Relaxed structures from a DFT study of O on Si's site at the perfect 60° dislocation in Si (Fd-3m)

They can include metastable forms and reference structures, such as a clean host or a free molecule. Learned potentials proposed many of the starting structures, and made any amorphous part.

The defect in the dipole's cell (OSi575), relaxed in r2SCAN:
576
Lattice="18.2425 -18.9558 -1.0481 21.6862 18.9558 0.6063 0 0 15.3992" pbc="T T T"
Si 23.918 -0.36 -0.25
Si 22.13 -3.53 -0.056
Si 17.629 -2.757 -0.07
Si 19.822 -16.198 0.018
Si 22.108 -15.395 0.026
Si 20.063 -6.705 0.042
Si 22.277 -5.896 0.037
Si 15.48 -3.597 0.003
Si 24.344 -2.695 -0.044
Si 15.481 -15.425 0.079
Si 15.636 -13.076 0.142
Si 22.278 -13.023 0.072
Si 24.551 -12.252 0.108
Si 17.844 -12.243 0.092
Si 17.895 -9.883 0.106
Si 24.604 -9.851 0.101
Si 20.108 -9.07 0.079
Si 13.502 -6.836 0.146
Si 26.864 -6.599 0.102
Si 15.643 -5.95 0.085
Si 11.299 -3.188 0.142
Si 29.133 -3.21 0.099
Si 13.54 -9.154 0.179
Si 26.858 -9.039 0.154
Si 29.111 -5.696 0.16
Si 11.342 -9.888 0.347
Si 10.892 -0.938 0.329
Si 31.581 -2.634 0.394
Si 9.13 -6.158 0.48
Si 38.796 -0.422 0.529
Si 6.917 -6.806 0.6
Si 9.145 -3.87 0.586
Si 32.372 -0.365 0.605
Si 34.593 0.404 0.586
Si 4.994 -2.752 0.759
Si 34.945 2.746 0.75
Si 30.797 3.855 0.942
Si 33.025 6.764 0.894
Si 5.435 -0.414 0.974
Si 7.709 0.309 1.04
Si 1.148 0.413 0.983
Si 30.809 6.135 1.016
Si 8.397 2.622 1.133
Si 28.603 9.84 1.132
Si 29.24 0.804 1.194
Si 28.68 3.046 1.257
Si 10.837 3.295 1.336
Si 10.838 5.753 1.29
Si 26.471 6.733 1.273
Si 13.086 9.073 1.307
Si 26.418 9.07 1.274
Si 24.309 13.059 1.348
Si 17.672 5.916 1.422
Si 24.292 5.951 1.38
Si 13.09 6.644 1.351
Si 19.883 6.713 1.418
Si 19.836 9.076 1.396
Si 15.344 9.867 1.372
Si 22.048 9.879 1.369
Si 22.099 12.238 1.396
Si 15.395 12.261 1.378
Si 17.669 13.024 1.419
Si 24.462 15.412 1.423
Si 15.616 2.729 1.483
Si 22.298 2.754 1.519
Si 17.824 3.55 1.498
Si 24.433 3.612 1.47
Si 17.838 15.391 1.477
Si 20.123 16.191 1.485
Si 16.111 0.391 1.65
Si 13.973 -0.457 1.668
Si 20.573 -0.4 1.69
Si 27.258 -0.287 1.68
Si 22.763 0.421 1.672
Si 20.955 -2.747 1.849
Si 18.768 -3.557 1.868
Si 25.558 -3.483 1.915
Si 14.377 -2.808 1.922
Si 16.52 -16.233 1.986
Si 18.757 -15.396 1.956
Si 18.93 -13.035 2.007
Si 21.169 -12.23 1.998
Si 21.224 -9.861 2.003
Si 16.802 -9.091 2.038
Si 23.462 -9.066 2.016
Si 16.747 -6.738 2.009
Si 23.429 -6.685 1.974
Si 18.932 -5.918 1.96
Si 25.664 -5.866 2.007
Si 12.367 -3.911 2.046
Si 27.801 -2.602 1.971
Si 14.585 -12.257 2.079
Si 14.619 -9.921 2.1
Si 27.975 -9.899 2.1
Si 30.233 -6.588 2.12
Si 12.438 -6.194 2.124
Si 10.238 -9.17 2.31
Si 32.531 -5.884 2.259
Si 32.664 -3.506 2.317
Si 10.232 -6.87 2.369
Si 35.007 -2.764 2.372
Si 31.281 0.685 2.415
Si 5.871 -5.978 2.549
Si 8.127 -2.96 2.548
Si 35.552 -0.44 2.505
Si 37.803 0.38 2.492
Si 5.942 -3.648 2.65
Si 33.976 3.624 2.703
Si 10.845 -0.903 2.775
Si 31.779 2.945 2.8
Si 34.067 5.951 2.791
Si 2.19 -0.399 2.91
Si 4.478 0.405 2.943
Si 8.566 -0.675 2.96
Si 4.951 2.745 3
Si 29.719 6.826 2.984
Si 29.698 9.126 3.041
Si 7.297 3.472 3.06
Si 7.419 5.867 3.09
Si 27.569 5.994 3.2
Si 9.707 6.614 3.19
Si 11.962 9.926 3.209
Si 25.325 9.899 3.195
Si 25.355 12.233 3.247
Si 12.143 2.627 3.315
Si 27.672 3.658 3.292
Si 14.28 5.884 3.296
Si 21.005 5.921 3.345
Si 16.515 6.696 3.334
Si 23.188 6.738 3.303
Si 16.481 9.075 3.305
Si 23.137 9.088 3.287
Si 18.72 9.864 3.32
Si 18.776 12.231 3.34
Si 21.017 13.033 3.332
Si 18.984 2.752 3.443
Si 25.56 2.796 3.381
Si 14.388 3.499 3.372
Si 21.164 3.562 3.423
Si 21.194 15.392 3.399
Si 23.439 16.217 3.378
Si 12.686 0.307 3.496
Si 17.232 -0.418 3.61
Si 23.954 -0.382 3.631
Si 19.4 0.407 3.588
Si 26.13 0.493 3.612
Si 15.493 -3.599 3.846
Si 22.119 -3.544 3.798
Si 17.641 -2.762 3.784
Si 24.336 -2.73 3.81
Si 19.82 -16.196 3.873
Si 15.475 -15.43 3.925
Si 22.102 -15.392 3.878
Si 22.271 -13.024 3.923
Si 17.845 -12.249 3.944
Si 20.105 -9.078 3.928
Si 20.057 -6.712 3.891
Si 15.646 -5.954 3.94
Si 22.27 -5.912 3.886
Si 11.223 -3.003 3.857
Si 15.636 -13.075 3.985
Si 24.544 -12.258 3.957
Si 17.894 -9.887 3.957
Si 24.594 -9.863 3.951
Si 26.85 -9.062 4.008
Si 26.844 -6.636 3.959
Si 29.096 -5.749 4.024
Si 29.091 -3.3 3.968
Si 13.548 -9.184 4.059
Si 13.518 -6.873 4.051
Si 11.342 -9.907 4.203
Si 31.524 -2.648 4.218
Si 9.139 -6.104 4.322
Si 32.131 -0.329 4.324
Si 6.926 -6.764 4.448
Si 9.139 -3.804 4.413
Si 38.823 -0.433 4.404
Si 34.45 0.403 4.389
Si 5.019 -2.757 4.625
Si 34.937 2.735 4.593
Si 1.145 0.416 4.839
Si 30.81 3.782 4.794
Si 33.019 6.741 4.75
Si 5.531 -0.427 4.867
Si 30.806 6.08 4.871
Si 7.877 0.286 4.978
Si 8.428 2.627 4.994
Si 28.602 9.883 4.987
Si 10.843 5.758 5.144
Si 26.436 6.827 5.088
Si 26.402 9.142 5.105
Si 10.852 3.304 5.194
Si 24.296 5.943 5.214
Si 13.093 6.648 5.201
Si 13.086 9.076 5.157
Si 19.835 9.078 5.245
Si 15.346 9.86 5.226
Si 22.046 9.888 5.217
Si 15.4 12.248 5.236
Si 22.099 12.245 5.248
Si 24.317 13.048 5.201
Si 15.601 2.729 5.328
Si 28.719 2.961 5.28
Si 17.813 3.545 5.345
Si 24.445 3.589 5.291
Si 17.666 5.914 5.271
Si 19.879 6.713 5.265
Si 17.672 13.014 5.273
Si 17.847 15.378 5.336
Si 24.478 15.407 5.284
Si 20.127 16.184 5.34
Si 22.297 2.756 5.352
Si 13.844 -0.502 5.488
Si 20.557 -0.408 5.525
Si 16.01 0.38 5.478
Si 22.724 0.415 5.499
Si 27.254 -0.314 5.631
Si 18.765 -3.567 5.723
Si 20.947 -2.754 5.701
Si 16.506 -16.234 5.837
Si 18.749 -15.403 5.811
Si 23.419 -6.697 5.828
Si 18.934 -5.925 5.813
Si 12.296 -3.743 5.809
Si 25.543 -3.498 5.775
Si 14.381 -2.811 5.759
Si 27.789 -2.63 5.838
Si 18.924 -13.041 5.862
Si 14.595 -12.277 5.935
Si 21.164 -12.237 5.853
Si 21.217 -9.868 5.857
Si 16.803 -9.095 5.89
Si 23.456 -9.077 5.869
Si 16.75 -6.74 5.862
Si 12.391 -6.068 5.941
Si 25.653 -5.88 5.863
Si 14.632 -9.951 5.962
Si 27.973 -9.906 5.955
Si 30.231 -6.603 5.981
Si 32.524 -5.876 6.101
Si 32.648 -3.491 6.148
Si 10.242 -9.152 6.151
Si 10.225 -6.849 6.209
Si 34.993 -2.76 6.212
Si 35.479 -0.427 6.312
Si 37.759 0.383 6.323
Si 31.378 0.649 6.299
Si 5.887 -5.969 6.412
Si 8.189 -2.957 6.424
Si 29.095 0.877 6.39
Si 5.986 -3.637 6.518
Si 33.999 3.621 6.558
Si 34.075 5.946 6.645
Si 31.812 2.936 6.665
Si 2.166 -0.4 6.754
Si 4.436 0.414 6.761
Si 4.947 2.748 6.844
Si 29.708 6.838 6.82
Si 8.769 -0.731 6.918
Si 7.295 3.483 6.902
Si 7.416 5.872 6.937
Si 29.703 9.138 6.879
Si 27.5 6.164 7.027
Si 9.705 6.614 7.042
Si 27.566 3.883 7.075
Si 14.276 5.878 7.149
Si 23.186 6.744 7.134
Si 23.138 9.093 7.129
Si 11.962 9.917 7.066
Si 25.331 9.896 7.066
Si 25.368 12.234 7.108
Si 12.146 2.596 7.175
Si 25.546 2.801 7.216
Si 14.385 3.489 7.226
Si 21.005 5.921 7.19
Si 16.513 6.691 7.188
Si 16.479 9.071 7.161
Si 18.718 9.861 7.174
Si 18.773 12.229 7.197
Si 21.013 13.029 7.187
Si 23.425 16.215 7.223
Si 18.979 2.751 7.285
Si 21.159 3.56 7.261
Si 21.185 15.388 7.256
Si 17.215 -0.418 7.426
Si 12.752 0.279 7.419
Si 19.389 0.404 7.419
Si 25.949 0.45 7.446
Si 23.812 -0.395 7.473
Si 17.628 -2.76 7.629
Si 19.816 -16.203 7.726
Si 22.104 -15.401 7.731
Si 20.05 -6.719 7.746
Si 22.261 -5.918 7.74
Si 15.479 -3.599 7.703
Si 22.106 -3.553 7.65
Si 24.312 -2.729 7.661
Si 15.469 -15.439 7.788
Si 15.629 -13.087 7.849
Si 22.272 -13.031 7.775
Si 17.837 -12.253 7.798
Si 24.546 -12.264 7.811
Si 17.888 -9.892 7.811
Si 24.594 -9.867 7.805
Si 20.099 -9.083 7.782
Si 13.502 -6.839 7.847
Si 26.843 -6.635 7.813
Si 15.643 -5.953 7.786
Si 29.091 -3.292 7.827
Si 11.301 -3.186 7.842
Si 13.539 -9.158 7.88
Si 26.849 -9.062 7.861
Si 29.095 -5.744 7.88
Si 11.34 -9.891 8.048
Si 10.895 -0.936 8.029
Si 31.534 -2.644 8.066
Si 9.131 -6.153 8.186
Si 32.206 -0.343 8.225
Si 6.918 -6.801 8.308
Si 9.146 -3.866 8.29
Si 38.768 -0.421 8.262
Si 34.48 0.389 8.267
Si 4.996 -2.753 8.461
Si 34.933 2.723 8.455
Si 30.785 3.828 8.621
Si 33.019 6.759 8.591
Si 5.439 -0.415 8.677
Si 7.713 0.309 8.742
Si 1.131 0.409 8.701
Si 30.806 6.113 8.709
Si 29.022 0.923 8.838
Si 8.398 2.622 8.834
Si 28.6 9.846 8.846
Si 28.613 3.171 8.989
Si 10.839 3.296 9.037
Si 10.838 5.753 8.992
Si 26.425 6.809 9.001
Si 13.085 9.074 9.013
Si 26.396 9.125 8.992
Si 24.311 13.052 9.049
Si 24.407 3.619 9.102
Si 17.672 5.914 9.121
Si 24.271 5.961 9.057
Si 13.091 6.645 9.053
Si 19.884 6.712 9.114
Si 19.837 9.074 9.095
Si 15.343 9.869 9.078
Si 22.049 9.878 9.067
Si 22.1 12.236 9.097
Si 15.391 12.265 9.088
Si 17.666 13.027 9.126
Si 24.465 15.407 9.125
Si 15.615 2.728 9.181
Si 22.274 2.758 9.198
Si 17.823 3.548 9.196
Si 17.829 15.396 9.19
Si 20.115 16.191 9.194
Si 16.114 0.389 9.348
Si 13.976 -0.459 9.368
Si 20.518 -0.409 9.392
Si 27.146 -0.275 9.401
Si 22.684 0.419 9.377
Si 18.758 -3.566 9.572
Si 25.543 -3.477 9.623
Si 14.376 -2.812 9.623
Si 20.941 -2.752 9.554
Si 16.502 -16.24 9.696
Si 18.745 -15.401 9.662
Si 18.925 -13.039 9.711
Si 21.165 -12.234 9.701
Si 21.221 -9.864 9.706
Si 16.79 -9.103 9.742
Si 23.458 -9.069 9.719
Si 16.738 -6.749 9.713
Si 23.423 -6.687 9.678
Si 18.923 -5.927 9.665
Si 25.656 -5.863 9.712
Si 12.366 -3.916 9.747
Si 27.78 -2.58 9.679
Si 14.561 -12.275 9.781
Si 14.604 -9.938 9.803
Si 27.974 -9.902 9.808
Si 30.227 -6.591 9.838
Si 12.434 -6.2 9.825
Si 10.232 -9.181 10.011
Si 32.518 -5.862 9.961
Si 32.632 -3.472 10.014
Si 31.105 0.674 10.037
Si 10.23 -6.879 10.072
Si 34.974 -2.751 10.075
Si 8.129 -2.957 10.25
Si 35.408 -0.411 10.233
Si 37.712 0.384 10.208
Si 5.87 -5.975 10.254
Si 5.943 -3.646 10.353
Si 33.927 3.592 10.396
Si 10.849 -0.904 10.475
Si 31.724 2.886 10.485
Si 34.039 5.919 10.488
Si 2.194 -0.403 10.613
Si 4.481 0.405 10.645
Si 8.571 -0.674 10.661
Si 4.953 2.745 10.701
Si 29.708 6.792 10.686
Si 29.699 9.1 10.745
Si 7.299 3.471 10.762
Si 7.42 5.866 10.793
Si 27.528 6.047 10.91
Si 9.707 6.613 10.894
Si 11.961 9.924 10.919
Si 25.316 9.913 10.922
Si 12.146 2.626 11.016
Si 25.491 2.851 11.024
Si 27.603 3.726 11.006
Si 14.282 5.882 10.997
Si 20.999 5.921 11.046
Si 16.518 6.694 11.036
Si 23.182 6.733 10.999
Si 16.482 9.074 11.007
Si 23.135 9.084 10.986
Si 18.722 9.861 11.022
Si 18.778 12.229 11.041
Si 25.352 12.243 10.961
Si 21.019 13.029 11.034
Si 18.98 2.749 11.142
Si 14.391 3.498 11.073
Si 21.16 3.563 11.118
Si 21.194 15.388 11.101
Si 23.44 16.213 11.079
Si 12.69 0.306 11.197
Si 17.219 -0.426 11.318
Si 23.87 -0.365 11.323
Si 19.383 0.403 11.303
Si 25.995 0.558 11.27
Si 15.483 -3.615 11.548
Si 22.12 -3.534 11.502
Si 17.63 -2.771 11.487
Si 24.33 -2.692 11.511
Si 19.821 -16.196 11.57
Si 15.443 -15.436 11.627
Si 22.103 -15.389 11.577
Si 22.274 -13.02 11.623
Si 17.835 -12.252 11.644
Si 20.104 -9.075 11.63
Si 20.059 -6.709 11.594
Si 15.628 -5.976 11.642
Si 22.272 -5.899 11.589
Si 11.224 -3.005 11.556
Si 15.622 -13.081 11.686
Si 24.546 -12.252 11.659
Si 17.891 -9.89 11.658
Si 24.598 -9.854 11.654
Si 26.85 -9.048 11.712
Si 26.847 -6.615 11.662
Si 29.086 -5.723 11.733
Si 29.085 -3.259 11.672
Si 13.51 -9.228 11.759
Si 13.497 -6.907 11.751
Si 11.297 -9.982 11.899
Si 31.482 -2.62 11.924
Si 9.139 -6.107 12.022
Si 6.926 -6.771 12.147
Si 9.139 -3.807 12.113
Si 38.803 -0.429 12.086
Si 31.82 -0.255 12.126
Si 34.264 0.429 12.143
Si 5.02 -2.754 12.326
Si 34.891 2.732 12.298
Si 32.94 6.643 12.445
Si 1.133 0.417 12.528
Si 30.633 3.543 12.49
Si 5.539 -0.427 12.565
Si 30.717 5.904 12.561
Si 7.883 0.287 12.678
Si 8.432 2.628 12.695
Si 28.602 9.874 12.685
Si 28.504 2.56 12.84
Si 10.846 5.757 12.845
Si 26.433 6.823 12.824
Si 26.402 9.139 12.827
Si 10.854 3.303 12.895
Si 24.287 5.949 12.92
Si 13.095 6.646 12.903
Si 13.088 9.073 12.86
Si 19.836 9.073 12.947
Si 15.346 9.866 12.924
Si 22.049 9.879 12.921
Si 22.101 12.238 12.949
Si 15.397 12.259 12.931
Si 24.315 13.052 12.911
Si 15.605 2.726 13.031
Si 17.819 3.543 13.05
Si 24.433 3.601 12.99
Si 17.669 5.911 12.974
Si 19.882 6.709 12.971
Si 17.671 13.019 12.969
Si 17.837 15.385 13.027
Si 24.479 15.408 12.987
Si 20.121 16.185 13.035
Si 22.288 2.766 13.055
Si 13.841 -0.506 13.192
Si 20.553 -0.404 13.242
Si 27.401 0.208 13.168
Si 16.007 0.377 13.186
Si 22.715 0.428 13.219
Si 18.764 -3.566 13.424
Si 20.947 -2.749 13.404
Si 16.506 -16.228 13.527
Si 18.752 -15.394 13.504
Si 23.463 -6.63 13.526
Si 18.931 -5.925 13.512
Si 12.292 -3.751 13.509
Si 25.633 -3.324 13.464
Si 14.376 -2.817 13.46
Si 27.906 -2.303 13.497
Si 18.933 -13.03 13.558
Si 14.576 -12.286 13.632
Si 21.176 -12.218 13.55
Si 21.238 -9.84 13.555
Si 16.795 -9.099 13.588
Si 23.482 -9.031 13.568
Si 16.747 -6.743 13.561
Si 12.383 -6.079 13.639
Si 25.711 -5.764 13.558
Si 14.622 -9.96 13.659
Si 27.977 -9.899 13.653
Si 30.234 -6.591 13.675
Si 10.232 -9.175 13.845
Si 32.525 -5.861 13.797
Si 32.645 -3.471 13.842
Si 10.219 -6.867 13.904
Si 34.992 -2.751 13.906
Si 35.458 -0.413 13.982
Si 37.751 0.389 14.003
Si 5.887 -5.969 14.109
Si 8.189 -2.957 14.122
Si 5.986 -3.637 14.216
Si 31.213 0.648 14.306
Si 33.95 3.606 14.259
Si 34.052 5.93 14.343
Si 2.171 -0.397 14.438
Si 31.748 2.929 14.393
Si 4.44 0.416 14.452
Si 4.951 2.75 14.541
Si 29.709 6.795 14.502
Si 8.768 -0.731 14.618
Si 7.298 3.486 14.601
Si 7.419 5.876 14.636
Si 29.698 9.104 14.568
Si 27.614 3.695 14.714
Si 27.542 6.018 14.694
Si 9.707 6.619 14.74
Si 14.278 5.875 14.849
Si 23.142 9.086 14.837
Si 11.964 9.925 14.763
Si 25.334 9.893 14.779
Si 25.369 12.233 14.816
Si 12.147 2.594 14.875
Si 14.386 3.488 14.927
Si 21.009 5.92 14.899
Si 16.513 6.691 14.886
Si 23.193 6.735 14.853
Si 16.479 9.071 14.856
Si 18.718 9.86 14.872
Si 18.774 12.227 14.891
Si 21.013 13.027 14.883
Si 21.186 15.387 14.947
Si 23.424 16.219 14.92
O 29.678 0.462 14.992
Si 18.99 2.752 14.994
Si 25.511 2.839 14.953
Si 21.173 3.561 14.977
Si 17.221 -0.416 15.134
Si 12.748 0.277 15.12
Si 19.397 0.406 15.134
Si 26.068 0.539 15.113
